Simulation summary

When an O atom (neighbours Ga at 1.87 Å (which has 3 O), Zn at 1.87 Å (4 O), Zn at 1.96 Å (4 O); 3.17 Å from the defect) at an O vacancy holding one H (charge 0; as H on metal; the missing O was bonded to 3 Ga; nearest metals Ga at 1.7 Å, Ga at 2.0 Å, Ga at 2.0 Å, Zn at 3.5 Å and Ga at 3.5 Å) in amorphous oxide of Ga and Zn in the atomic ratio 2:1 is calculated with LAK on r²SCAN geometries (remark: not checked against measurements; a learned potential made the glass; this form is never the stable one in HSE06), the isotropic hyperfine interaction constant of the ¹⁷O nucleus is -72.2 MHz, the ¹⁷O hyperfine tensor eigenvalue closest to zero is -59.0 MHz, the intermediate-magnitude principal component of the oxygen-17 hyperfine interaction is -59.3 MHz and the ¹⁷O hyperfine principal value (largest in magnitude) is -98.4 MHz.
We ran DFT (r2SCAN) on an O atom (neighbours Ga at 1.85 Å (which has 4 O), In at 2.13 Å (6 O), In at 2.21 Å (4 O); 4.09 Å from the defect) at interstitial H (charge 0; as a hydroxyl; nearest metals Ga at 2.4 Å, Zn at 2.6 Å, In at 2.7 Å, Ga at 3.2 Å and Zn at 3.2 Å) in amorphous InGaZnO4 of low density (4.75 g/cm³) (remark: not checked against measurements; a learned potential made the glass; it may ionize in a larger cell) and found that its isotropic hyperfine interaction constant of the ¹⁷O nucleus is -54.2 MHz, its ¹⁷O hyperfine tensor eigenvalue closest to zero is -47.7 MHz, its intermediate-magnitude principal component of the oxygen-17 hyperfine interaction is -47.8 MHz and its ¹⁷O hyperfine principal value (largest in magnitude) is -67.1 MHz.
We ran HSE06 on r²SCAN geometries on an O atom (neighbours Ga at 1.87 Å (which has 4 O), In at 2.09 Å (4 O), In at 2.14 Å (5 O); 2.57 Å from the defect) at an O vacancy with one H 3.3 Å away (charge 0; as H on metal; the missing O was bonded to 2 In, 1 Ga and 1 Zn; the metals nearest to the vacant site are In at 1.9 Å, In at 2.0 Å, In at 2.6 Å, In at 2.8 Å and Ga at 3.4 Å) in amorphous oxide with a metal composition of In:Ga:Zn = 2:3:1 (remark: not checked against measurements; a learned potential made the glass; this form is never the stable one in HSE06) and found that its isotropic hyperfine interaction constant of the ¹⁷O nucleus is -64.8 MHz, its ¹⁷O hyperfine tensor eigenvalue closest to zero is -50.4 MHz, its intermediate-magnitude principal component of the oxygen-17 hyperfine interaction is -50.5 MHz and its ¹⁷O hyperfine principal value (largest in magnitude) is -93.4 MHz.
When an O atom (neighbours Ga at 1.86 Å (which has 3 O), Ga at 1.86 Å (5 O), In at 2.17 Å (5 O); 2.96 Å from the defect) at an O vacancy with one H 2.5 Å away (charge 0; as H on metal; the missing O was bonded to 1 In and 3 Ga; the metals nearest to the vacant site are Ga at 1.8 Å, Ga at 2.0 Å, Ga at 2.3 Å, In at 2.6 Å and Ga at 3.2 Å) in amorphous oxide of In and Ga in the atomic ratio 1:2 is calculated with LAK on r²SCAN geometries (remark: not checked against measurements; a learned potential made the glass; this form is never the stable one in HSE06), the isotropic hyperfine interaction constant of the ¹⁷O nucleus is -41.1 MHz, the ¹⁷O hyperfine tensor eigenvalue closest to zero is -33.8 MHz, the intermediate-magnitude principal component of the oxygen-17 hyperfine interaction is -34.0 MHz and the ¹⁷O hyperfine principal value (largest in magnitude) is -55.5 MHz.